First-principles data

Br1 Cl3 Cs1 O1 Ta1 (space group P1, triclinic); GGA-PBEsol; incompressibility 10 GPa
As5 Cd4 P3 (space group P2, monoclinic); r²SCAN; incompressibility 47 GPa
La1 Mg1 Zn2 (space group Amm2, orthorhombic); GGA-PBEsol; incompressibility 44 GPa
Y4Ag3AuTe2 (space group Imm2); r²SCAN; incompressibility 64 GPa
Cd2 Mg2 S3 Se3 Zn2 (space group P1, triclinic); SevenNet-l3i5 (machine-learned potential); incompressibility 51 GPa
Ga3SeP2 (space group Immm); r²SCAN; incompressibility 91 GPa
C1 Ta1 Zr3 (space group Pm3̄m, cubic); HISS; incompressibility 161 GPa
Ga3 Ru4 Zr1 (space group P4/mmm, tetragonal); GGA-PBEsol; incompressibility 219 GPa
Ca6ZrS8 (space group Fm-3m); PET-OMat-S (machine-learned potential); incompressibility 51 GPa
Ge2 Mg1 O6 Ru1 (space group C2/m, monoclinic); GGA-PBEsol; incompressibility 105 GPa
LaRhGa3 (space group I4mm); GGA-PBEsol; incompressibility 95 GPa
Nb1 Pt3 (space group P4/mmm, tetragonal); PET-MAD-S 1.6 (machine-learned potential); incompressibility 194 GPa
Li6NO5I (space group F-43m); GGA-PBEsol; incompressibility 59 GPa
Be1 S2 Zn1 (space group P4̄m2, tetragonal); PET-OMat-S (machine-learned potential); incompressibility 80 GPa
Nb2AuB2 (space group Cmmm); PET-OMAD-S (machine-learned potential); incompressibility 203 GPa
CsCd4P3 (space group P4/mmm); PET-OMat-S (machine-learned potential); incompressibility 27 GPa
Cd2Mg2SeTe3 (space group R3m); PET-OMAD-S (machine-learned potential); incompressibility 39 GPa
Ge2 Hf1 Si1 Ti2 Zr3 (space group Amm2, orthorhombic); PET-OMat-S (machine-learned potential); incompressibility 124 GPa
Cu1 Mg1 Pt1 Sc1 (space group F4̄3m, cubic); r²SCAN; incompressibility 115 GPa
As1 Nb1 P3 Ta3 (space group Cm, monoclinic); PET-OMat-S (machine-learned potential); incompressibility 195 GPa
Ge1 Pd4 Si1 (space group Imma, orthorhombic); GGA-PBEsol; incompressibility 181 GPa
Bi2 Na3 Sb1 Te6 (space group C2/m, monoclinic); PET-MAD-S 1.6 (machine-learned potential); incompressibility 29 GPa
S1 Se2 Sn4 Te1 (space group P2/m, monoclinic); GGA-PBEsol; incompressibility 55 GPa
Co1 Lu1 Si1 (space group P4/nmm, tetragonal); HISS; incompressibility 118 GPa
Cd2 Mg3 S6 Zn1 (space group Cm, monoclinic); GGA-PBEsol; incompressibility 62 GPa
Ba1 Ca1 La4 Mg6 (space group I4/mmm, tetragonal); PET-OMat-S (machine-learned potential); incompressibility 27 GPa
Al3 As2 Ga3 N4 (space group P3m1, trigonal); GGA-PBEsol; incompressibility 110 GPa
Hf1 Pd2 Te6 (space group R3̄, rhombohedral); PET-OMAD-S (machine-learned potential); incompressibility 36 GPa
Ag6 Sc1 Y3 (space group Amm2, orthorhombic); GGA-PBEsol; incompressibility 85 GPa
Al1 Ir3 Si2 (space group P4/mmm, tetragonal); PET-OMAD-S (machine-learned potential); incompressibility 242 GPa
Ba1 Ga1 Si1 Sr1 Zn2 (space group P3m1, trigonal); PET-MAD-S 1.6 (machine-learned potential); incompressibility 46 GPa
Ag1 Pd2 W1 (space group P4/mmm, tetragonal); MACE-MPA-0 (machine-learned potential); incompressibility 159 GPa